DFT-r2SCAN gives ordered Cs0.5Na0.5N2 (I41/amd, #141) a unscreened plasma energy of free electrons of 1.93 eV, a least unscreened plasma energy over polarisations of 1.02 eV, a lowest plasmon of 2.28 eV, a width of clear window above plasmon of 5.13 eV, a plasmonic quality −ε1/ε2 at 633 nm of 3.2 and a sunlight absorbed by an opaque piece of 46 %. DFT-r2SCAN gives CaMg3Rh4 (P4/mmm) a unscreened plasma energy of free electrons of 5.94 eV, a lowest plasmon of 12.48 eV, a plasmonic quality −ε1/ε2 at 633 nm of 0.45, a sunlight absorbed by an opaque piece of 33 %, a daylight through a 10 nm film of 36 % and a width of hyperbolic range of 0.00 eV. r2SCAN+rVV10 gives Ba2Sr4Sb3F2 (I4/mmm, #139) a unscreened plasma energy of free electrons of 1.65 eV, a least unscreened plasma energy over polarisations of 0.58 eV, a lowest plasmon of 8.84 eV, a sunlight absorbed by an opaque piece of 74 %, a daylight through a 10 nm film of 61 % and a width of hyperbolic range of 0.19 eV. DFT-r2SCAN gives TaV2Sn (P4/mmm, #123) a unscreened plasma energy of free electrons of 2.58 eV, a least unscreened plasma energy over polarisations of 2.44 eV, a lowest plasmon of 18.78 eV, a sunlight absorbed by an opaque piece of 45 %, a daylight through a 10 nm film of 16 % and a width of hyperbolic range of 0.00 eV. DFT-r2SCAN gives CaLaMg2Ni (P4/mmm) a unscreened plasma energy of free electrons of 3.53 eV, a least unscreened plasma energy over polarisations of 3.06 eV, a lowest plasmon of 11.53 eV, a sunlight absorbed by an opaque piece of 45 %, a daylight through a 10 nm film of 29 % and a width of hyperbolic range of 0.00 eV. r2SCAN+rVV10 predicts that Cs2HgCl (Cmcm, #63) has a unscreened plasma energy of free electrons of 2.22 eV, a least unscreened plasma energy over polarisations of 0.48 eV, a lowest plasmon of 2.04 eV, a width of clear window above plasmon of 0.00 eV, a sunlight absorbed by an opaque piece of 72 % and a daylight through a 10 nm film of 83 %. DFT-r2SCAN gives La2NiS (Cmcm, #63) a unscreened plasma energy of free electrons of 3.11 eV, a least unscreened plasma energy over polarisations of 1.73 eV, a lowest plasmon of 11.90 eV, a plasmonic quality −ε1/ε2 at 633 nm of 0.36, a sunlight absorbed by an opaque piece of 44 % and a daylight through a 10 nm film of 42 %. DFT-r2SCAN predicts that SrPd3 (R-3m, #166) has a unscreened plasma energy of free electrons of 2.85 eV, a least unscreened plasma energy over polarisations of 2.18 eV, a lowest plasmon of 8.71 eV, a plasmonic quality −ε1/ε2 at 633 nm of 0.18, a sunlight absorbed by an opaque piece of 42 % and a daylight through a 10 nm film of 27 %. DFT-r2SCAN predicts that BaPd2In2 (P4/nmm, #129) has a unscreened plasma energy of free electrons of 4.43 eV, a least unscreened plasma energy over polarisations of 3.06 eV, a lowest plasmon of 10.09 eV, a plasmonic quality −ε1/ε2 at 633 nm of 0.96, a sunlight absorbed by an opaque piece of 33 % and a daylight through a 10 nm film of 43 %. DFT-r2SCAN gives Y4SiCSb (Cmcm, #63) a unscreened plasma energy of free electrons of 2.42 eV, a lowest plasmon of 14.36 eV, a sunlight absorbed by an opaque piece of 58 %, a daylight through a 10 nm film of 34 %, a width of hyperbolic range of 0.00 eV and a mean interband ε2 from 800 to 2500 nm of 15. DFT-r2SCAN gives YHfGe4 (Amm2, #38) a unscreened plasma energy of free electrons of 4.12 eV, a least unscreened plasma energy over polarisations of 2.29 eV, a lowest plasmon of 16.84 eV, a plasmonic quality −ε1/ε2 at 633 nm of 0.03, a sunlight absorbed by an opaque piece of 42 % and a daylight through a 10 nm film of 24 %. DFT-r2SCAN predicts that TiNb2V2B6 (Cmmm, #65) has a unscreened plasma energy of free electrons of 3.60 eV, a least unscreened plasma energy over polarisations of 3.34 eV, a lowest plasmon of 22.72 eV, a sunlight absorbed by an opaque piece of 43 %, a daylight through a 10 nm film of 24 % and a width of hyperbolic range of 0.00 eV. DFT-r2SCAN predicts that Ca2Rh5Ga2Sn (P4/mbm, #127) has a unscreened plasma energy of free electrons of 2.80 eV, a least unscreened plasma energy over polarisations of 2.53 eV, a lowest plasmon of 12.53 eV, a plasmonic quality −ε1/ε2 at 633 nm of 0.12, a sunlight absorbed by an opaque piece of 47 % and a daylight through a 10 nm film of 29 %. DFT-r2SCAN gives SrPd3Sn (Imma, #74) a unscreened plasma energy of free electrons of 3.70 eV, a least unscreened plasma energy over polarisations of 3.51 eV, a sunlight absorbed by an opaque piece of 44 %, a daylight through a 10 nm film of 27 %, a width of hyperbolic range of 0.00 eV and a mean interband ε2 from 800 to 2500 nm of 26. DFT-r2SCAN predicts that Sc6BiAs2P3 (C2/m, #12) has a unscreened plasma energy of free electrons of 2.50 eV, a least unscreened plasma energy over polarisations of 2.38 eV, a lowest plasmon of 17.07 eV, a sunlight absorbed by an opaque piece of 58 %, a daylight through a 10 nm film of 33 % and a width of hyperbolic range of 0.00 eV. DFT-r2SCAN predicts that ZrRu3C (Pm-3m) has a unscreened plasma energy of free electrons of 4.19 eV, a lowest plasmon of 12.00 eV, a sunlight absorbed by an opaque piece of 49 %, a daylight through a 10 nm film of 19 % and a mean interband ε2 from 800 to 2500 nm of 19. DFT-r2SCAN gives Zn12InAl6 (R-3m, #166) a unscreened plasma energy of free electrons of 5.89 eV, a least unscreened plasma energy over polarisations of 5.63 eV, a lowest plasmon of 12.92 eV, a plasmonic quality −ε1/ε2 at 633 nm of 1.5, a sunlight absorbed by an opaque piece of 15 % and a daylight through a 10 nm film of 11 %. DFT-r2SCAN predicts that LaRu2Al10 (Cmcm, #63) has a unscreened plasma energy of free electrons of 2.24 eV, a least unscreened plasma energy over polarisations of 2.09 eV, a lowest plasmon of 16.12 eV, a sunlight absorbed by an opaque piece of 43 %, a daylight through a 10 nm film of 13 % and a width of hyperbolic range of 0.00 eV. DFT-r2SCAN predicts that Y6Si5 (Ibam, #72) has a unscreened plasma energy of free electrons of 1.70 eV, a least unscreened plasma energy over polarisations of 1.29 eV, a lowest plasmon of 14.62 eV, a sunlight absorbed by an opaque piece of 51 %, a daylight through a 10 nm film of 27 % and a width of hyperbolic range of 0.00 eV. DFT-r2SCAN gives SrPd2SbAs (I4/mmm, #139) a unscreened plasma energy of free electrons of 3.89 eV, a least unscreened plasma energy over polarisations of 2.07 eV, a lowest plasmon of 12.94 eV, a plasmonic quality −ε1/ε2 at 633 nm of 0.25, a sunlight absorbed by an opaque piece of 44 % and a daylight through a 10 nm film of 42 %. DFT-r2SCAN gives Mg4Ag5Sn (P4/mmm) a unscreened plasma energy of free electrons of 6.45 eV, a least unscreened plasma energy over polarisations of 4.96 eV, a lowest plasmon of 9.08 eV, a plasmonic quality −ε1/ε2 at 633 nm of 0.90, a sunlight absorbed by an opaque piece of 21 % and a daylight through a 10 nm film of 19 %. DFT-r2SCAN gives LaRu2B2 (I4/mmm, #139) a unscreened plasma energy of free electrons of 3.60 eV, a least unscreened plasma energy over polarisations of 2.29 eV, a lowest plasmon of 13.50 eV, a sunlight absorbed by an opaque piece of 58 %, a daylight through a 10 nm film of 33 % and a width of hyperbolic range of 0.05 eV. DFT-r2SCAN gives Ag2Sn (I4/mmm, #139) a unscreened plasma energy of free electrons of 7.60 eV, a least unscreened plasma energy over polarisations of 6.23 eV, a lowest plasmon of 9.73 eV, a plasmonic quality −ε1/ε2 at 633 nm of 0.44, a sunlight absorbed by an opaque piece of 27 % and a daylight through a 10 nm film of 22 %. DFT-r2SCAN predicts that CaPd4Ga2Al (R-3m, #166) has a unscreened plasma energy of free electrons of 6.01 eV, a least unscreened plasma energy over polarisations of 4.95 eV, a lowest plasmon of 12.64 eV, a plasmonic quality −ε1/ε2 at 633 nm of 0.81, a sunlight absorbed by an opaque piece of 30 % and a daylight through a 10 nm film of 42 %.